Rb2K3PuO6 (space group C2/m) / r2SCAN / nearest-neighbour bond length d(Pu–O) 2.00 angstrom / nearest-neighbour bond length d(K–O) 2.65 angstrom / nearest-neighbour bond length d(Rb–O) 2.82 angstrom
Ga5Pt3Ba2 (space group #72) / r2SCAN / per-atom electron population of the occupied Ba(5p) states 5.9 / centroid of the occupied Ba 5p PDOS (EF = 0) -13.19 eV / per-atom electron population of the occupied Pt(5d) states 9.1 / centroid of the occupied Pt 5d PDOS (EF = 0) -3.30 eV / per-atom electron population of the occupied Ga(4s) states 1.3 / centroid of the occupied Ga 4s PDOS (EF = 0) -6.24 eV
VNpNa2O6 (space group #12) / r²SCAN+U / net spin moment 0.00 μ_B/atom
ScYCa2Se4 (space group #10) / r2SCAN / EFG Vzz (Y) 0.23 ×10²¹ V/m² / EFG asymmetry (Y) 0.30 / EFG Vzz (Sc) -0.28 ×10²¹ V/m² / EFG asymmetry (Sc) 0.02 / Sc NQCC (absolute value) 1.50 MHz / highest-frequency Sc NQR line 0.320 MHz
CdMg2S3 (space group #43) / r2SCAN / EFG Vzz (Cd) 0.49 ×10²¹ V/m² / EFG asymmetry (Cd) 0.39
AuHgF5 (space group #2) / r²SCAN + SOC / valence-band spin splitting 0.00 meV / linear spin-splitting coefficient for holes 0.00 eV Å / energy separation of the spin-split conduction bands 0.00 meV / spin-splitting coefficient αCB 0.00 eV Å
Zr6RuAl2 (space group P-62m) / r2SCAN / average Bader volume per Zr atom 18.4 Å³ / average Bader volume per Ru atom 25.6 Å³ / average Bader volume per Al atom 25.1 Å³
ZrInCuSe2S (space group #63) / r²SCAN shifted to the HSE06 gap / a-axis refractive index at 589 nm 4.01 / b-axis refractive index at 589 nm 3.72 / n (E ∥ c, λ = 589 nm) 4.90
RhGeTe (space group P21/c) / r2SCAN / average Bader volume per Rh atom 17.7 Å³ / average Bader volume per Ge atom 16.9 Å³ / average Bader volume per Te atom 25.7 Å³
CuPt4Y2As3 (space group #115) / r2SCAN / DOS(EF) (with SOC) 0.46 per eV per atom
CsPbScCl6 (space group P312) / r²SCAN shifted to the HSE06 gap + SOC / refractive index in the long-wavelength limit 1.74 / optical dielectric constant 3.02 / refractive index at 589 nm 1.78 / static electronic birefringence 0.056 / birefringence (λ = 589 nm) 0.067 / Abbe value 24
GaMn2Ti5 (space group #139) / r2SCAN / net spin moment 0.45 μ_B/atom
Cu2AsO4 (space group #141) / r²SCAN+U / small-sphere absorption in water over the 400–700 nm range 3.5 μm²/μm³ / small-sphere absorption in water over the 700–1350 nm range 10 μm²/μm³
SnNb5Ta2 (space group #139) / r2SCAN / enthalpy of formation -0.05 eV per atom
C12H17N4O6P (space group #31) / r²SCAN+rVV10 / energy above hull (E_hull) 187 meV per atom / cohesive energy Ec 4.77 eV per atom / crystallographic density Dx 1.61 g/cc
Pt4Ni4W (space group #139) / r2SCAN / elastic shear modulus 92.3 GPa / E 246 GPa / Poisson's coefficient ν 0.33 / crystallographic density Dx 16.5 g/cc / K 247 GPa / universal elastic anisotropy index 0.44
DyLiO2 (space group #14) / r2SCAN / effective mass mn* for electrons 8° away from [10−1] 0.39 m0 / electron effective mass me* along the b direction 0.52 m0 / effective mass mn* for electrons 9° away from [101] 0.55 m0
Al2Co9Y (space group #127) / r2SCAN / per-atom electron population of the occupied Y(4d) states 2.4 / centroid of the occupied Y 4d PDOS (EF = 0) -2.81 eV / per-atom electron population of the occupied Co(3d) states 7.8 / centroid of the occupied Co 3d PDOS (EF = 0) -2.79 eV / per-atom electron population of the occupied Al(3p) states 2.6 / centroid of the occupied Al 3p PDOS (EF = 0) -3.98 eV
SnY2N (space group #194) / r2SCAN / per-atom electron population of the occupied N(2p) states 4.1 / centroid of the occupied N 2p PDOS (EF = 0) -3.80 eV
Pt6Sr2Ge3 (space group #189) / r2SCAN / plasma energy 3.30 eV / rms band velocity at the Fermi level 4.35 ×10⁵ m/s / interconnect figure of merit ρλ 21.2 ×10⁻¹⁶ Ω m² / ωp,min 2.99 eV / ωp,max 3.84 eV / ρλ product along the best axis 15.6 ×10⁻¹⁶ Ω m²
Ca2BiInO6 (space group P21/c) / r2SCAN / bulk modulus B0 140 GPa
PdRhSrSi2 (space group #119) / r2SCAN / imaginary dielectric function ε2 (interband only) at 0.5 eV 71 / imaginary dielectric function ε2 (interband only) at 0.75 eV 45 / imaginary dielectric function ε2 (interband only) at 1 eV 26 / imaginary dielectric function ε2 (interband only) at 1.25 eV 17 / imaginary dielectric function ε2 (interband only) at 1.5 eV 13 / imaginary dielectric function ε2 (interband only) at 2 eV 9.3
CuY6Sb2 (space group #189) / r²SCAN+rVV10 / μ_0M_s 0.25 T / spin polarisation at the Fermi level 32 %
Fe4RhAl5 (space group Pmmm) / r²SCAN + SOC / magnetic anisotropy energy density 0.91 MJ/m³ / MAE 0.18 meV per magnetic atom